DFT results

| compound | symmetry | method | remark | volume per atom [Å³ per atom] |
|---|---|---|---|---|
| AgSn2Sb | R-3m | DFT-PBEsol | - | 25.4 |
| Rb4AlIn5 | I4mm | MACE-MPA-0 (machine-learned potential) | - | 38.6 |
| LaNi2SbC | Cmcm | BEEF-vdW | - | 17.4 |
| SnP2O6F2 | P-3 | rev-vdW-DF2 | - | 13.5 |
| RbNbCl6 | R-3 | DFT-HSE06 | - | 30.5 |
| LaScP2 | R-3m | DFT-PBEsol | - | 22.2 |
| Ag2Al2S3Te | C2 | DFT-HSE06 | - | 23.5 |
| BaVAsO6 | P312 | DFT-PBEsol | - | 13.6 |
| Zr4Ru | I4/m | DFT-r2SCAN | - | 20.7 |
| Sc2Si3Ge3 | C2/m | DFT-r2SCAN | - | 17.6 |
| CdZn2STeSe | I212121 | DFT-HSE06 | - | 23.0 |
| SiGeC4N8 | P-43m | DFT-PBEsol | - | 22.2 |
| Hf3In4 | P4/mbm | DFT-r2SCAN | - | 23.2 |
| Mg6Bi2N | Fm-3m | PET-MAD-S 1.6 (machine-learned potential) | - | 20.4 |
| Ti12AlCd3P2 | P-6 | rMS-RPBEl | - | 17.2 |
| SrMg6Al2 | P4/mmm | MS-B86bl | - | 25.1 |
| VNbO4 | P-421m | DFT-PBEsol | - | 10.8 |
| Nb2MoSi2 | P4/mbm | DFT-PBEsol | - | 15.1 |
| ScSbO3 | R3m | DFT-r2SCAN | - | 14.8 |
| InGaP2 | Cm | GFN1-xTB (tight binding) | - | 24.1 |
| NbVO5 | P-1 | DFT-PBEsol | doubtful: it relaxed to a cell whose proportions differ from the given one's by over 8% | 12.9 |
| BaIn | Cmcm | PET-MAD-S 1.6 (machine-learned potential) | - | 36.3 |
| TiSn2S6 | P-31m | r2SCAN+D3(BJ) | - | 22.0 |
| Ir8Co | I4/mmm | CHGNet 0.3.0 (machine-learned potential) | - | 14.1 |
| Au2GaSn2 | Cmc21 | r2SCAN+rVV10 | - | 23.6 |
| InGaAl6As6BiSb | Cm | PET-MAD-S 1.6 (machine-learned potential) | - | 25.4 |
| Zr5TiTa2N2 | I4/mmm | DFT-HSE06 | - | 17.4 |
| Ta4CoIr3Ge4 | R3m | MACE-MPA-0 (machine-learned potential) | - | 18.2 |
| HgZnS2 | R3m | DFT-HSE06 | - | 22.8 |
| MgZr3Co3Ru | Cm | DFT-PBEsol | - | 15.3 |
| Ag2Zn2Sn | P4/mbm | PET-OMat-S (machine-learned potential) | - | 19.1 |
| CuAgC8N6 | Cm | r2SCAN+D3(BJ) | doubtful: it relaxed to a cell whose proportions differ from the given one's by over 8% | 14.1 |